Calculated properties

r2SCAN predicts that Sr<sub>3</sub>P<sub>2</sub>O<sub>8</sub> (No. 14) has an electron effective mass for density of states calculations of 0.56 mₑ, a N<sub>C</sub> (300 K) of 1e+19 cm⁻³, a CB1–CB2 separation of 1.21 eV, an effective mass of a hole (m*<sub>h</sub>) of 13 mₑ, a hole DOS mass m<sub>dh</sub> of 17 mₑ and a N<sub>V</sub> (300 K) of 1.8e+21 cm⁻³.
r2SCAN with spin–orbit coupling predicts that InP5 (Pmc21) has a SOC-induced valence-band spin splitting of 6 meV and a conduction-band spin splitting of 15 meV.
r2SCAN predicts that Al<sub>5</sub>CuCoLa (No. 44) has an elastic stiffness constant C<sub>44</sub> of 56.8 GPa, an elastic stiffness constant C<sub>55</sub> of 66.2 GPa and an elastic stiffness constant C<sub>66</sub> of 86.6 GPa.
r2SCAN gives Sc2TaRu3 (P4/mmm) a mean Bader effective charge Q<sub>B</sub> of Sc of 1.50 e, a mean Bader effective charge Q<sub>B</sub> of Ta of 1.31 e and a mean Bader effective charge Q<sub>B</sub> of Ru of -1.44 e.
r2SCAN predicts that ZrTaPt4 (C2/m) has a d<sub>NN</sub>(Ta–Pt) of 2.74 Å and a d<sub>NN</sub>(Zr–Pt) of 2.83 Å.
r2SCAN+rVV10 gives Te2SeO7 (Pmn21) a V<sub>zz</sub>(Te) of -44.3 ×10²¹ V/m², an electric field gradient asymmetry η at the tellurium nucleus of 0.12, a V<sub>zz</sub>(Se) of -4.17 ×10²¹ V/m² and an electric field gradient asymmetry η at the selenium nucleus of 0.04.
r2SCAN predicts that PdAg<sub>3</sub>F<sub>8</sub> (No. 21) has a N(E<sub>F</sub>) of 0.47 per eV per atom.
r2SCAN predicts that LiNpS2 (I41/amd) has a net spin moment of 1.00 μ_B/atom.
r2SCAN predicts that Ru<sub>2</sub>KCs<sub>3</sub>O<sub>8</sub> (No. 164) has a hole effective mass m<sub>h</sub>* in the (001) plane of 21 mₑ.
r2SCAN gives Sn<sub>3</sub>IrRu<sub>2</sub>Mg<sub>3</sub> (No. 189) a formation energy from the elements of -0.19 eV per atom.
r2SCAN+rVV10 predicts that ordered Rb₁.₅K₀.₅CeSe₃ (C2/m) has an electron effective mass for density of states calculations of 34 mₑ, a N<sub>C</sub> (300 K) of 5e+21 cm⁻³, a CB1–CB2 separation of 0.00 eV, an effective mass of a hole (m*<sub>h</sub>) of 2.0 mₑ, a hole DOS mass m<sub>dh</sub> of 3.1 mₑ and a N<sub>V</sub> (300 K) of 1.4e+20 cm⁻³.
r2SCAN predicts that ZnCdCe<sub>2</sub>As<sub>2</sub>O<sub>2</sub> (No. 115) has an electron effective mass for density of states calculations of 0.40 mₑ, a N<sub>C</sub> (300 K) of 6.3e+18 cm⁻³, a ΔE to next CB (same spin) of 0.19 eV, an E<sub>CBM</sub>(opposite spin) − E<sub>CBM</sub> of 0.26 eV, an effective mass of a hole (m*<sub>h</sub>) of 20 mₑ and a hole DOS mass m<sub>dh</sub> of 12 mₑ.
r2SCAN predicts that ZnCuHfSc (No. 99) has a Sc-3d N(E<sub>F</sub>) per eV per Sc atom of 1.24, a Hf-5d N(E<sub>F</sub>) per eV per Hf atom of 1.27, a Cu-3d N(E<sub>F</sub>) per eV per Cu atom of 0.23 and a Zn-3d N(E<sub>F</sub>) per eV per Zn atom of 0.020.
r2SCAN predicts that Sn<sub>3</sub>CuPd<sub>4</sub>Sr<sub>2</sub> (No. 115) has a shear modulus G of 15.8 GPa, an E of 44.7 GPa, a Poisson's ratio of 0.41, a volumetric mass density of 7.63 g/cm³, an incompressibility K of 81.6 GPa and a universal anisotropy index A^U of 0.82.
r2SCAN gives KUVO6 (P21/c) a computed direct band gap with SOC of 2.09 eV.
r2SCAN predicts that Pt<sub>4</sub>Sr<sub>2</sub>Si<sub>3</sub>Sb (No. 115) has a cell volume per atom of 19.6 Å3/atom.
r2SCAN gives Fe<sub>2</sub>K<sub>3</sub>H<sub>9</sub> (No. 194) a mean Bader effective charge Q<sub>B</sub> of K of 0.82 e, a mean Bader effective charge Q<sub>B</sub> of Fe of 0.70 e and a mean Bader effective charge Q<sub>B</sub> of H of -0.43 e.
r2SCAN predicts that CaSr<sub>4</sub>O<sub>5</sub> (No. 87) has an elastic stiffness constant C<sub>11</sub> of 186 GPa, an elastic stiffness constant C<sub>12</sub> of 55.0 GPa, an elastic stiffness constant C<sub>13</sub> of 50.4 GPa, an elastic stiffness constant C<sub>33</sub> of 189 GPa, an elastic stiffness constant C<sub>44</sub> of 58.2 GPa and an elastic stiffness constant C<sub>66</sub> of 62.9 GPa.
r2SCAN gives YbSiO<sub>3</sub> (No. 221) a N(E<sub>F</sub>) of 0.21 per eV per atom.
r2SCAN+rVV10 gives CaLa4Sb5 (Immm) a n(La 5d) per atom summed over filled states of 2.0, a n(La 4f) per atom summed over filled states of 0.1, a centre of gravity of the occupied La 4f states with respect to the Fermi energy of -0.72 eV, a n(Sb 5s) per atom summed over filled states of 1.6, a centre of gravity of the occupied Sb 5s states with respect to the Fermi energy of -8.02 eV and a n(Sb 5p) per atom summed over filled states of 4.0.
r2SCAN gives MnBi<sub>3</sub>Ba<sub>4</sub>O<sub>12</sub> (No. 229) a logarithmic volume derivative of the magnetic moment of 0.27 and an incompressibility K of 131 GPa.
r2SCAN+U gives manganite (MnO<sub>2</sub>H) an electron effective mass for density of states calculations of 4.7 mₑ, a N<sub>C</sub> (300 K) of 2.6e+20 cm⁻³, a ΔE to next CB (same spin) of 0.00 eV, an effective mass of a hole (m*<sub>h</sub>) of 4.7 mₑ, a hole DOS mass m<sub>dh</sub> of 4.8 mₑ and a N<sub>V</sub> (300 K) of 2.7e+20 cm⁻³.
HSE06 gives C<sub>6</sub>H<sub>18</sub>N<sub>8</sub>O<sub>6</sub>S<sub>2</sub> (No. 2) a computed direct band gap of 4.25 eV and a computed band gap with SOC of 4.24 eV.
r2SCAN gives CuCo<sub>2</sub> (No. 164) a plasma energy ħω_p of 7.04 eV, a Fermi velocity v<sub>F</sub> (rms) of 6.45 ×10⁵ m/s, a figure of merit ρ<sub>0λ</sub> of 7.68 ×10⁻¹⁶ Ω m², a lowest free-carrier plasma energy of 6.65 eV, a max. plasma freq. of 7.22 eV and a product of bulk resistivity and mean free path (ρ<sub>0λ</sub>) along the optimal axis of 7.11 ×10⁻¹⁶ Ω m².
r2SCAN gives SnP<sub>2</sub>O<sub>7</sub> (No. 14) a bulk/shear modulus ratio of 1.15, a longitudinal wave velocity of 5.27 km/s, a sound velocity v<sub>T</sub> (shear mode) of 3.35 km/s, a Debye velocity of 3.68 km/s, a Debye temperature θ<sub>D</sub> of 459 K and a lower limit of lattice thermal conductivity of 1.2 W/(m·K).
r2SCAN predicts that Sr2Au3Ge (Pmm2) has a cell volume per atom of 25.0 Å3/atom.
r2SCAN gives InZn<sub>2</sub>As<sub>2</sub> (No. 164) a formation energy from the elements of -0.18 eV per atom.
HSE06 predicts that TlMg2In2Cl7 (C2/m) has a computed band-gap energy of 4.00 eV.
r2SCAN gives CrMo<sub>3</sub> (No. 65) an ε<sub>2</sub>^inter(3 eV) of 28 and an ε<sub>2</sub>^inter(5 eV) of 17.
r2SCAN gives Ni2InGe (P21/m) a bare Drude plasma energy of 6.14 eV, a smallest principal value of unscreened ħω_p of 4.96 eV, a lowest bulk plasmon energy of 14.54 eV, a localised surface plasmon Q factor (−ε<sub>1</sub>/ε<sub>2</sub>) for 633 nm light of 0.40, a solar absorptance of an opaque sample of 37 % and a visible light transmission (VLT) through a 10 nm film of 32 %.
r2SCAN+rVV10 gives C8H8CuN4NaO2Se4 (P21/c) a hole DOS mass m<sub>dh</sub> of 1.6 mₑ, a N<sub>V</sub> (300 K) of 5.2e+19 cm⁻³ and an E(VB) − E(VB−1) of 0.04 eV.
r2SCAN gives Zr3Ni (P4/mmm) a N(E<sub>F</sub>) of 0.81 per eV per atom.